First-principles data

- bare TiN(100), reaction W(CO)6 → W(CO)5* + CO* at a full inhibitor layer of butanethiol (bound by BuSH → C4H9S* + ½ H2; 5.6 per nm²), less one molecule per cell,, 1.78 nm² cell: r2SCAN+rVV10 (remark: an unconfirmed saddle; the reference layer relaxed to a lower form) Bader charge of the reacting Ti atom at the transition state 1.90 e, Bader charge of the reacting W atom at the transition state 1.68 e, Bader charge of the reacting C atom at the transition state 0.95 e